Compound, Symmetry, Method, Computed VBM–CBM gap [eV]
tetragonal Rh6CoCuGa8, #139, N12, 0.0